Calculated properties

| crystal | space group | theory | remark | energy of mixing ΔE_mix (reference states: Au2HgSiSSe3 and Au2HgSiSTe3, both in space group Cm) [meV per atom] |
|---|---|---|---|---|
| Au2HgSiSTe2Se | Cm | PBEsol | doubtful: the cell and its end members may not have kept one structure | 6.464 |